* TiFe$_2$Ni$_3$O$_8$ [No. 3]: r2SCAN+U highest magnetic moment on any atom 3.68 Bohr magnetons, magnetization 0.00 T, energy gain of the FM state over the most stable alternative spin configuration -114.3 meV per magnetic atom; vs expt.: Ni1.5FeTi0.5O4 (alloy, spinel, Fd-3m): saturation moment per atom 0.207 μB (from measurements above 20 K)